{"formula": "Li2ZnGeS4", "sg": "Pc", "xc": "DFT (r2SCAN)", "calculated least direct gap [eV]": 3.29, "lab value": "band gap = 3.49 eV (β, monoclinic)"}
{"formula": "Ba4PrMn3O12", "sg": "R-3m", "xc": "DFT (r2SCAN)", "remark": "4f moments left out; the magnetic order is undecided", "net moment [μB/atom]": 0.0}
{"formula": "F1 Mg1 Sb1 Sr1", "sg": "P4/nmm", "xc": "DFT (r2SCAN)", "energy of formation [eV/atom]": -2.2}
{"formula": "fluorite-type AuGa₂", "xc": "DFT-PBE", "energy of formation [eV/atom]": -0.2}
{"formula": "NaLi2BeAlS4", "sg": "P21", "xc": "DD-r²SCANH", "excess of the least direct gap over the band gap by DD-r2SCANH [eV]": 0.20}
{"formula": "Li2 Se3 Sn1", "sg": "Imm2", "xc": "hybrid DFT (HSE06)", "calculated least direct gap [eV]": 1.98}
{"formula": "C3 Cu2 N3 Ni1", "sg": "Cmc2₁", "case": "compare: elements", "xc": "DFT (LDA)", "volume in LDA [Å³ per atom]": 10.50, "formation energy in LDA [eV per atom]": 0.431, "largest moment on an atom in LDA [μB]": 0.64}
{"formula": "iron(II) fluoride (FeF₂)", "sg": "C2/m", "xc": "r²SCAN+U", "energy of formation [eV/atom]": -2.5, "lab value": "FeF2 (P42/mnm): formation enthalpy = -711.3 kJ/mol (298 K)"}
{"formula": "ZnNiPt2O6", "sg": "Cmmm", "xc": "DFT (r2SCAN)", "net moment [μB/atom]": 0.0}
{"formula": "Cs1 O4 Pu1", "sg": "P4/mbm", "xc": "DFT (r2SCAN)", "energy of formation [eV/atom]": -2.4}
{"formula": "B1 Ni8", "sg": "Fm-3m", "xc": "DFT (r2SCAN)", "density [g/cm³]": 8.63, "cohesive energy [eV/atom]": 4.78, "states at Fermi level [per eV per atom]": 1.278}
{"formula": "F6 Lu1 Sc1", "sg": "Fm-3m", "xc": "DFT (r2SCAN)", "density [g/cm³]": 3.89, "cohesive energy [eV/atom]": 5.99}
{"formula": "Cl3 Cr1 K1", "sg": "P2₁2₁2₁", "xc": "r²SCAN+U", "net moment [μB/atom]": 0.8}
{"formula": "P4O8", "sg": "C2/c", "xc": "HSE06+D3", "energy of formation [eV/atom]": -1.9}
{"formula": "lithium fluoride (LiF)", "sg": "P6₃/mmc", "xc": "hybrid DFT (HSE06)", "calculated band gap [eV]": 11.4, "lab value": "LiF (Fm-3m): band gap = 13.6 eV (direct, at zone centre)"}
{"formula": "NaCuV2O6", "sg": "C2/c", "xc": "DFT (r2SCAN)", "density [g/cm³]": 3.80, "energy above competing phases [meV/atom]": 5, "cohesive energy [eV/atom]": 5.34}